First-principles data

1. Li2Al2SiS6 in Fdd2: HSE06 calculated smallest direct band-gap energy Eg,dir 4.75 eV
2. Hf2Mo3Ge in P63/mmc: r2SCAN E_f -0.30 eV per atom